{"formula": "orthorhombic Sn2GeSiO8", "sg": "Cmmm", "case": "Bi incorporated on the Sn sublattice, 1-in-4 replacement", "xc": "revTPSS", "calculated largest spacing between adjacent energy levels near the Fermi level [eV]": 0.610, "calculated highest occupied to lowest unoccupied eigenvalue gap [eV]": 0.000}
{"formula": "In3Ga3Se4S2", "case": "sheet", "xc": "DFT-LDA", "remark": "doubtful", "E_vac − E_VBM [eV]": 6.11}